Simulation summary

Within HISS, PdFe8Pt3 in P2/m (remark: doubtful: the cell isn't fully relaxed) is found to have a total magnetic moment per atom of 2.3 μ_B/atom.